Calculated properties

formula; symmetry; theory; remark; formation enthalpy [eV/atom]
ZrTa2MoSi2; Cm; mBEEF; doubtful: it includes the strain energy of another functional's geometry; -0.5
BeZnCdTe3; Cc, #9; SevenNet-0 (machine-learned potential); -; -0.4